formula	system	theory	remark	lowest-energy removal cost among the sites examined, any ligands taken off the surface [eV]
O-covered Al(100) at a coverage of 6.3 O atoms/nm², starting from the clean surface	removal of one surface atom as Al(g), 1.27 nm^2 surface supercell	r2SCAN+rVV10	not checked against measurements; a rebuilt layer, which a real surface needn't reach; an upper bound	4.24
hydroxylated monoclinic HfO₂(001) with 7.6×10¹⁴ bridging OH/cm², after adsorbing 0.9×10¹⁴ HF/cm²	removal of one surface atom as H2O(g), 1.05 nm^2 surface supercell	rev-vdW-DF2//r2SCAN+rVV10	not checked against measurements; an upper bound	1.32
H-passivated Si(111) (one H per top Si atom) in which 2.6 H/nm² have been swapped for F	removal of one surface atom as SiF2(g), 1.15 nm^2 surface supercell	RPBE//r2SCAN+rVV10	not checked against measurements; an upper bound	5.00
initially clean bixbyite In₂O₃(111) after adsorption of 6.8 HCl/nm²	removal of one surface atom as InCl3(g), 1.78 nm^2 surface supercell	HSE06//r2SCAN+rVV10	not checked against measurements; a rebuilt layer, which a real surface needn't reach; an upper bound	1.30
initially adsorbate-free β-Si₃N₄(0001) surface in a rearranged configuration, with N atoms replaced at an areal density of 2.7 nm⁻², each by 3 Cl	removal of one surface atom as SiCl4(g), 1.50 nm^2 surface supercell	r2SCAN+rVV10	not checked against measurements; a rebuilt layer, which a real surface needn't reach; an upper bound	3.63
Si₀.₅Ge₀.₅(100)-2×1 with one H per dimer atom, post-replacement of 6.5 H/nm² with Br	removal of one surface atom as GeBr(g), 1.23 nm^2 surface supercell	r2SCAN+rVV10	not checked against measurements; an upper bound; one random arrangement of the alloy	5.10
initially bare InP(110), after adsorbing 12.2 Cl per nm²	removal of one surface atom as InCl3(g), 1.47 nm² cell	HSE06//r2SCAN+rVV10	not checked against measurements; a rebuilt layer, which a real surface needn't reach; an upper bound	0.57
O-covered Cu(110) at a coverage of 22.3 O atoms/nm², starting from the clean surface	removal of one surface atom as Cu(g), 0.72 nm^2 surface supercell	rev-vdW-DF2//r2SCAN+rVV10	not checked against measurements; a rebuilt layer, which a real surface needn't reach; an upper bound; r2SCAN+rVV10's magnetism here may be an artefact	4.24
reorganized amorphous InGaZnO₄ surface with OH termination after HF adsorption to a coverage of 5.2 nm⁻²	removal of one surface atom as InF3(g), 1.16 nm^2 surface supercell	rev-vdW-DF2//r2SCAN+rVV10	not checked against measurements; a rebuilt layer, which a real surface needn't reach; an upper bound; one patch of a glass that a learned potential made	3.82
clean p(2×2)-reconstructed Ge(100) surface with asymmetric (buckled) dimers after uptake of 15.6 F atoms/nm²	removal of one surface atom as GeF3(g), 1.28 nm^2 surface supercell	RPBE//r2SCAN+rVV10	not checked against measurements; a rebuilt layer, which a real surface needn't reach; an upper bound	1.36
initially bare Mo(110), after adsorbing 4.8 Br per nm²	removal of one surface atom as Mo(g), 0.84 nm² cell	rev-vdW-DF2//r2SCAN+rVV10	not checked against measurements; an upper bound	7.85
F-bearing a-Al₂O₃ + 3.6 HF(ads)/nm² in a rearranged geometry	removal of one surface atom as AlF3(g), 1.11 nm^2 surface supercell	rev-vdW-DF2//r2SCAN+rVV10	not checked against measurements; a rebuilt layer, which a real surface needn't reach; an upper bound; one patch of a glass that a learned potential made	3.19
α-cristobalite SiO2(101) with 4.9 single silanols per nm², after adsorbing 1.2 HCl per nm²	removal of one surface atom as H2O(g), 1.63 nm² cell	HSE06//r2SCAN+rVV10	not checked against measurements; an upper bound	0.72
pristine MgO(100) after adsorption of 2.8 HBr/nm²	removal of one surface atom as H2O(g), 1.41 nm^2 surface supercell	rev-vdW-DF2//r2SCAN+rVV10	not checked against measurements; a rebuilt layer, which a real surface needn't reach; an upper bound	1.83
fluorinated monoclinic ZrO₂(001), with 7.5 bridging F per nm², after adsorbing 3.7 HF per nm²	removal of one surface atom as ZrF4(g), 1.07 nm^2 surface supercell	RPBE//r2SCAN+rVV10	not checked against measurements; an upper bound	2.19